Simulation summary

With RPBE + dilute-defect thermodynamics, we obtain for a native Si interstitial (Si$_{i}$) in WSi$_2$ (tungsten disilicide) (I4/mmm, no. 139) (in an open site, not as a dumbbell, lowest such form found) (remark: not checked against measurements; may not be converged with the cell's size) an effective (Arrhenius) formation energy at 300 °C (stoichiometric crystal) of 5.66 eV, an effective (Arrhenius) formation energy at 300 °C (0.2 at.% excess Si) of 4.80 eV and an effective (Arrhenius) formation energy at 300 °C (0.2 at.% excess W) of 7.24 eV.